Simulation summary

HSE06 gives AgCu2MnSe4 (Ama2, No. 40) a computed band gap of 0.0 eV.
HSE06 gives Zr4O2SbS (P-6m2, No. 187) (applied [0001]–[1-100] shear of +1.5%) a computed band gap of 0.0 eV.
HSE03 gives TaPtSi (Pnma, No. 62) a computed band gap of 0.0 eV.
LAK predicts that Ca2Pd3AgGa4 (P-4m2, No. 115) has a computed band gap of 0.0 eV.
PBEsol predicts that IrRu7 (Fm-3m, No. 225) (with the lattice vectors of IrCo7) has a computed band gap of 0.0 eV.
PBEsol predicts that CaCdPH (R-3m, No. 166) has a computed band gap of 0.8 eV.
r2SCAN+rVV10 predicts that Mn2CoZn (F-43m) (remark: not the ground state) has a computed band gap of 0.0 eV.
HISS gives ScCu2O4 (I4_1/a, No. 88) a computed band gap of 0.0 eV.